RhCo, (110) thin film, thickness ≈ 9 Å, indexed as {100} in the underlying cubic cell, Nb substituted for the outermost Co; r²SCAN; magnetic moment 0.7 μB/atom